Calculated properties

| Compound | Symmetry | Method | Remark | Result |
|---|---|---|---|---|
| Zn2GaAsO6 | C2/c, no. 15 | r²SCAN + SOC | - | r2SCAN Eg w/ SOC 2.67 eV |
| Sc3IrGa2 | P4/mmm, no. 123 | r²SCAN | elastically unstable | theoretical density 7.20 g cm⁻³ |
| Ca2RhIrN2 | Pmmm, no. 47 | r²SCAN | metallic, and in good metals electrons carry most of the heat | ratio of bulk modulus to shear modulus 2.01; longitudinal sound velocity 5.15 km/s; shear-wave speed cs 2.82 km/s; Debye velocity 3.14 km/s; Debye temperature 369 K; amorphous limit of the lattice thermal conductivity 0.93 W/(m·K) |
| Ba6PSe2Cl3 | C2/m, no. 12 | r²SCAN+rVV10 | - | reflectivity at 450 nm 13 %; reflectivity at 550 nm 11 %; reflectivity at 633 nm 4 %; reflectivity at 650 nm 3 % |
| Na2VOF5 | P1, no. 1 | HSE | - | calculated minimum direct energy gap 4.97 eV; calculated Eg^SOC 4.96 eV |
| CsMgMnCl6 | C2, no. 5 | r²SCAN+U+rVV10 shifted to the HSE06 gap | - | n(0) 1.75; electronic dielectric constant 3.07; index of refraction at 589 nm 1.73; double refraction at long wavelengths 0.189; birefringence at 589 nm 0.350; direct optical absorption onset E_onset at 1 μm⁻¹ 1.93 eV |
| BaSrH3Br | P3m1 | r²SCAN | - | density of states effective mass for electrons 1.3 m_0; effective DOS Nc (T = 300 K) 3.9e+19 cm^-3; energy distance from the lowest conduction band to the next 0.75 eV; hole mass 0.45 m_0; mh* (DOS) 0.85 m_0; 300 K effective density of valence-band states NV 2e+19 cm^-3 |
| Ta2MnNi9 | P4/mmm, no. 123 | r²SCAN | metallic, and in good metals electrons carry most of the heat | ratio of bulk modulus to shear modulus 2.10; longitudinal sound velocity 5.68 km/s; shear-wave speed cs 3.06 km/s; Debye velocity 3.42 km/s; Debye temperature 447 K; amorphous limit of the lattice thermal conductivity 1.3 W/(m·K) |